Crystal, Space group, Case, Theory, Remark, Result, observed
rhombohedral ZnMg₃S₃Se, R3m, (112̄0) in-plane biaxial strain of +0.5%, DFT-PBEsol, -, lowest optical phonon at the zone centre (negative if imaginary) 39.62 cm⁻¹; mean electronic relative permittivity 4.787; long-wavelength refractive index (mean over directions) 2.188, -
tetragonal Sc₂Te, I4/mmm, (001) in-plane biaxial strain of -3%, PET-OMat-S (machine-learned potential), without LO-TO splitting, highest zone-center phonon 299 cm⁻¹, -
monoclinic Cu₂ZnI₃Cl, Cm, -, DFT (LDA), -, longitudinal speed of sound in a polycrystal 3.053 km/s; transverse speed of sound in a polycrystal 1.587 km/s; elastic Debye temperature 175.8 K, -
hexagonal Ti₆AgTe₂, P6̄2m, -, DFT-PBEsol, -, computed band gap 0.00 eV, -
chalcopyrite silver aluminum sulfide, -, (001) in-plane biaxial strain of +2.4%, DFT-r2SCAN, -, lattice constant a 5.860 Å; lattice constant c 9.968 Å; density 3.861 g/cm³; mean distance to the nearest neighbour 2.345 Å; shortest distance from Ag to its first shell of neighbours 2.594 Å; longest distance from Ag to its first shell of neighbours 2.594 Å, "unstrained AgAlS2 (chalcopyrite, I-42d): a = 5.707, c = 10.28 Å (298 K), density = 3.94 g/cm³"
GaAl2P2As, P3m1, -, RPA@r2SCAN, -, formation energy -0.66 eV per atom, -
Ca2SeH2, P-3m1, -, r2SCAN+D4, -, volume 18.5 Å³ per atom, -
tetragonal LaRuRh₂B, P4/mmm, -, MACE-MPA-0 (machine-learned potential), -, bulk modulus 155 GPa, -
MgCu2Sn, Fm-3m, -, DFT-r2SCAN, -, density of states within about 0.2 eV of the Fermi level 0.243 states/eV per atom; mean Fermi velocity 8.962 10⁵ m/s, -
tetragonal SrLaCo₂N₂, P4̄m2, -, DFT-HSE06, "doubtful: a missing or small moment may come from starting with too little spin, or none", elastic constant C33 190.5 GPa; elastic constant C44 37.78 GPa, -
CsKMg2Sb2, P4mm, -, PET-OMat-S+D3(BJ) (machine-learned potential), -, shear modulus (Hill average) 12.01 GPa; Young's modulus (Hill average) 30.34 GPa; elastic constant C11 50.56 GPa; elastic constant C12 8.67 GPa; elastic constant C13 13.25 GPa; elastic constant C33 27.01 GPa, -
wurtzite silicon carbide, -, (112̄0) in-plane biaxial strain of +1.6%, DFT-r2SCAN, -, "energy relative to the unstrained cell 9.362 meV/atom; mean in-plane stress, positive in tension 8.855 GPa", -
hexagonal Ca₂AuCuP₂, P6̄m2, (101̄0) in-plane biaxial strain of +1%, DFT-HSE06, without LO-TO splitting, highest zone-center phonon 283 cm⁻¹, -
TaNb2, P4/mmm, -, DFT-PBEsol, -, density of states within about 0.4 eV of the Fermi level 1.371 states/eV per atom; highest zone-centre vibration of the computed cell 211.0 cm⁻¹, -
CaCu4In, F-43m, -, DFT-HSE06, doubtful: it includes the strain energy of another functional's geometry, formation energy -0.19 eV per atom, -
monoclinic Si₅Ge, P2₁, -, DFT-PBEsol, -, volume 18.2 Å³ per atom, -
cubic AgCoZnGa, F4̄3m, -, DFT-r2SCAN, -, volume 14.1 Å³ per atom, -
MgCdPt2In2, P-4m2, -, DFT-r2SCAN, -, formation energy -0.57 eV per atom, -
trigonal In₅AlAs₃Bi₃, P3m1, same cell size and shape as In₅AlAs₃Sb₃, PET-MAD-S 1.6 (machine-learned potential), without LO-TO splitting, highest zone-center phonon 352 cm⁻¹, -
monoclinic Ga₂S₂Te, Cc, uniaxial strain ε = -1.5% along [100], DFT (LDA), -, volume 24.1 Å³ per atom, -
orthorhombic HfO₂ (hafnium oxide), Pmn2₁, +2.25% [100]/[010] shear strain, DFT-r2SCAN, -, energy relative to the unstrained cell 1.607 meV/atom; shear stress 2.046 GPa, -
tetragonal LaRhP, I4₁md, -, MACE-MPA-0 (machine-learned potential), without LO-TO splitting, highest zone-center phonon 258 cm⁻¹, -
InGaAl2P4, P-42m, +2.4% uniaxial strain along [001], GFN1-xTB (tight binding), -, "energy relative to the unstrained cell 2.471 meV/atom; uniaxial stress, positive in tension 1.499 GPa", -
monoclinic K₂CaSn₂S₄, C2/m, (100) in-plane biaxial strain of +2.4%, DFT-PBEsol, -, "energy relative to the unstrained cell 3.152 meV/atom; mean in-plane stress, positive in tension 0.683 GPa", -